DFT results

an isolated pair of neutral Kr and In atoms, lowest electronic state found, spin-unrestricted by scalar-relativistic r2SCAN => number of excess majority-spin electrons at a distance of 0.7 Å 3, number of excess majority-spin electrons at a distance of 0.8 Å 1, number of excess majority-spin electrons at a distance of 0.9 Å 1, number of excess majority-spin electrons at a distance of 1 Å 1, number of excess majority-spin electrons at a distance of 1.1 Å 1, number of excess majority-spin electrons at a distance of 1.2 Å 1
m-zirconia, hydrogen-aluminum pair (H_i–Al_Zr), charge 0, C1 symmetry, local vibrational mode: the 2nd highest of 2, a bend or wag of H across its bond to O by PBEsol at r2SCAN's lattice => harmonic mode frequency ω (72-site supercell, Brillouin zone sampled at one point) 918 cm-1
gas-phase reaction Ta(NEtMe)5 + H2S → Ta(NEtMe)4(SH) + HNEtMe by PBE0-D3(BJ) (remark: not checked against measurements; the barrier from the reactants' complex may be much higher) => single-step enthalpy barrier at 298 K from separated reactants 13.3 kJ/mol, entropy of activation at 298 K and 1 bar (elementary step, from separated reactants) -175 J/(mol K)
hydroxylated rutile SnO2(110) with 4.7 terminal OH and 4.7 bridging OH per nm², reaction O-H* + Sn(NMe2)4 → O-Sn(NMe2)3* + HNMe2 (first ligand exchange), periodic surface cell, 1.29 nm² by rev-vdW-DF2//r2SCAN+rVV10 (remark: not checked against measurements; charge probably enters the slab's conduction band, so it's sensitive to the k-mesh and method; sensitive to the slab's thickness) => ΔE_rxn from the separated reactants to the separated products, at the most favourable site found -1.05 eV
the gas-phase dissociative electron attachment e⁻ + Hf(SH)2 → Hf(SH) + SH⁻ by B2GP-PLYP-D3(BJ)//ωB97X-D3(BJ) (remark: not checked against measurements; spin-contaminated) => thermodynamic threshold energy at 0 K 1.99 eV
amorphous indium gallium zinc oxide with an atomic ratio of In:Ga:Zn = 2:2:1, O atom (of a hydroxyl; neighbours Ga at 1.90 Å (which has 4 O), In at 2.26 Å (5 O); H at 0.975 Å; 0.97 Å from the defect) at interstitial H (charge -1; as a hydroxyl; nearest metals Ga at 2.3 Å, Ga at 2.8 Å, In at 2.9 Å, Zn at 2.9 Å and In at 3.3 Å) by HSE06 on r2SCAN geometries (remark: such values missed their lab check; a learned potential made the glass; metals trap two of the electrons, and in HSE06 such forms are almost never as stable as charge +1; includes a lasting rearrangement of the glass) => ¹⁷O QCC (C_Q) 7.29 MHz, quadrupolar asymmetry parameter ηQ 0.68
Ga-doped tetragonal (P42/nmc) Hf0.5Zr0.5O2 with Ga on 6.25% of cation sites and compensating vacancies on 1.56% of O sites, epitaxially strained to the (111) plane of the polar phase at +2% biaxial strain, in its own lowest-energy orientation, single Hf15Zr15Ga2O63 SQS by HSE06 on r2SCAN+rVV10 geometries (remark: not checked against measurements; the tetragonal cell is distorted, and is tetragonal only on average) => shift of the highest occupied level from its position in the polar Pca2_1 film, using anion alignment -0.11 eV, conduction band minimum relative to that of the polar Pca21 film (aligned at the anions) 0.49 eV
amorphous InGaZnO4 with 6.9 OH per nm², surface Ga atom (bonded to 3 O, and to O of the adsorbate; 1.0 Å below the adsorbate-free surface's top heavy atom) beside adsorbed atomic O, coverage 0.86 per nm² by HSE06 ΔSCF on r2SCAN+rVV10 geometries (remark: its lab check passed, but had no case like this; one small patch, and a learned potential made the glass; the surface is metastable, as it has a lower form; a bond of the surface opens) => gallium 2p3/2 core-electron binding energy shift (ΔCEBE) from the same level in the substrate 0.45 eV